Ti3Ir2AgGaAl2 (Amm2) was studied in GAM, where its average volume per atom equals 15.6 Å³ per atom. Sc2CdGa3 (P3m1) was studied in PET-OMat-S (machine-learned potential), where its average volume per atom equals 19.2 Å³ per atom. AgIn4Sb (C2/m) was studied in HSE06 hybrid DFT, where its calculated band-gap energy equals 0.00 eV. RuP4 (C2221) was studied in DD-RSH-CAM, where its calculated minimum direct energy gap equals 1.731 eV. In the lab, RuP4 (r, CdP4 type, P21/c) shows a band gap of 0.38 eV (powder, 300 to 500 K, thermal gap, twice the resistivity activation energy, resistivity vs temperature). RbAuSeTe2 (C2/c) was studied in HSE06 hybrid DFT, where its calculated minimum direct energy gap equals 1.285 eV. Within GGA-PBEsol, Sc5FeS6 (P-31m) (remark: not the ground state) is found to have a stiffness matrix element C13 of 86.69 GPa, a stiffness matrix element C33 of 199.9 GPa, a stiffness matrix element C44 of 84.74 GPa, a maximum local spin moment of 2.477 μB, a Poisson's ratio from the Hill-averaged bulk and shear moduli of 0.262 and a polycrystalline longitudinal sound velocity of 6.873 km/s. Within HSE06 hybrid DFT, LiCuIn2Te2Se2 (Fmm2) is found to have a mean Se–neighbor distance (4 nearest neighbors) of 2.577 Å. Within r²SCAN+rVV10, FeRhCoSi (F-43m) (-2% [001] uniaxial strain) is found to have a magnetic moment of 1.39 μ_B/atom.